| formula | symmetry | case | functional | remark | result |
|---|---|---|---|---|---|
| Pb₃Hg₂S₃Te₂ | I4̄m2 | - | DFT (r2SCAN) | - | hole effective mass (harmonic mean over directions) 1.017 m₀ |
| ordered Sn₀.₅Si₀.₅O₂ | P312 | (0001) plane strained biaxially by -3% | mBJ | - | hole effective mass (harmonic mean over directions) 1.492 m₀ |
| Ga₂B₂N₃As | Imm2 | at the lattice parameters of Al₂B₂N₃As | r²SCAN+rVV10 | - | hole effective mass (harmonic mean over directions) 0.550 m₀ |
| TiPtO₄ | Immm | - | DFT (r2SCAN) | - | hole effective mass (harmonic mean over directions) 1.315 m₀ |
| lithium orthoniobate (Li₃NbO₄) | I4̄2m | at the lattice parameters of Li₃VO₄ | WC | doubtful | hole effective mass (harmonic mean over directions) 2.570 m₀ |
| Ra2SH2 | I4/mmm | - | DFT (PBEsol) | - | hole effective mass (harmonic mean over directions) 0.575 m₀; G_Hill 16.50 GPa; Young's modulus (Voigt–Reuss–Hill average) 43.24 GPa; c11 75.72 GPa; c12 14.16 GPa |
| calcium orthovanadate (Ca₃V₂O₈) | C2/m | [010] axis strained uniaxially by -2.25% | DFT (r2SCAN) | doubtful | hole effective mass (harmonic mean over directions) 2.632 m₀ |
| BeHg₃S₄ | P4̄3m | at p = 0.5 GPa | DFT (r2SCAN) | - | hole effective mass (harmonic mean over directions) 0.876 m₀; median optical transition energy 4.748 eV |
| Sr₃Bi₂O₄Te₂ | R3̄m | - | DFT-LDA | - | hole effective mass (harmonic mean over directions) 0.209 m₀ |
| C₈H₈N₁₈O₈ | P1̄ | +2% (001) biaxial strain, out-of-plane dimension fixed | HSE06+D3 | doubtful: the result may have an error that comes from the set-up or the analysis | hole effective mass (harmonic mean over directions) 5.538 m₀ |
| In₄AlP₄Sb | Imm2 | - | DFT-LDA | doubtful: the gap is so narrow that the bands may be inverted | hole effective mass (harmonic mean over directions) 0.079 m₀ |
| CsSnH | P2₁/m | - | DFT (r2SCAN) | - | hole effective mass (harmonic mean over directions) 1.397 m₀; G_Hill 5.33 GPa; Young's modulus (Voigt–Reuss–Hill average) 13.98 GPa; VRH Poisson's ratio 0.312; polycrystalline longitudinal sound velocity 2.182 km/s |
| Mg2Ge2P3As | C2 | - | GLLB-SC | - | hole effective mass (harmonic mean over directions) 0.316 m₀ |
| Cu₂TeI₆ | R3̄ | - | r²SCAN+D3(BJ) | - | hole effective mass (harmonic mean over directions) 0.740 m₀; G_Hill 8.06 GPa; Young's modulus (Voigt–Reuss–Hill average) 20.69 GPa; c11 35.49 GPa; c12 12.45 GPa |
| C4H16B5NO11 | P1 | - | HSE12 | doubtful | hole effective mass (harmonic mean over directions) 7.095 m₀ |
| MgZnPbMnO₆ | R3 | - | DFT-LDA | - | hole effective mass (harmonic mean over directions) 5.746 m₀; largest single-site spin moment (m_max) 2.362 μB |